We ran PBEsol on the (100) surface plane of tetragonal MoAs2 (molybdenum diarsenide) [I4/mmm, #139] (6.7 Å thick film) and found that its surface energy γ is 0.88 J m⁻².
We ran PET-OMat-S (machine-learned potential) on TlInGeCl3I3 [R3m] and found that its maximum zone-centre vibrational frequency of the computational cell is 272.5 cm⁻¹.
We ran PBEsol on rhombohedral LuY [R-3m, #166] and found that its V/N is 28.9 Å³ per atom.
When the (100) surface of In2GaNAs2 [Imm2] (5.9 Å film) is calculated with PBE, the average nearest-neighbour interatomic distance is 2.215 Å, the slab thickness between the outermost nuclei is 4.734 Å and the shortest nearest-neighbor distance is 1.969 Å.
We ran optB88-vdW on monoclinic Ga2Al5PAs6 [Cm, #8] and found that its electron effective mass m* is 0.09 m0.
We ran PBEsol on triclinic ZnInAl3 [P-1, #2] and found that its formation enthalpy is 0.11 eV per atom.
We ran PBEsol on the B2 RuZr(110) surface [Pm-3m, #221] (11.4 Å thick film) and found that its DOS within ~0.2 eV of EF is 0.676 states/eV per atom.
When the Va_{Au}[0] defect in tetragonal NaAuF4 (sodium tetrafluoroaurate) [I4/mcm, #140] (supercell of 24 atoms) is calculated with LDA, the maximum local spin moment is 0.338 μ_B.
We ran PBE on cubic MgCdAl4S8 [F-43m, #216] and found that its V/N is 19.5 Å³ per atom.
When the hexagonal TaNbC2(11-20) surface [P-6m2, #187] (7.4 Å thick film) is calculated with PBEsol (remark: doubtful: it includes the strain energy of another functional's geometry), the surface energy γ is 2.52 J m⁻².
We ran PBE+D3(BJ) on a freestanding sheet of 3R-niobium disulfide (1-layer) and found that its energy of cleavage is 0.55 J m⁻².
We ran PBE on the (100) surface of Pd2SnGe [Pmn21] (5.4 Å film) and found that its WF is 4.30 eV.